MgBe3O4 in Pm
functional: DFT-PBEsol
calculated density: 2.973 g/cc
average nearest-neighbor distance ⟨dNN⟩: 1.668 Å
cell length a: 4.542 Å
lattice parameter b: 2.834 Å
c: 5.006 Å
β (conventional cell): 90.15 °